compound  space group  case  theory  theoretical E$_{g}$ [eV]  experiment
ordered Sc$_{0.5}$Ga$_{0.5}$N  P4/mmm, No. 123  -0.8% uniaxial strain along [100]  TPSS  0.00  -
3C-CSi  F-43m, No. 216  -1.2% uniaxial strain along [001]  LDA  1.13  unstrained CSi (3C, F-43m): band gap = 2.36 eV (approximate)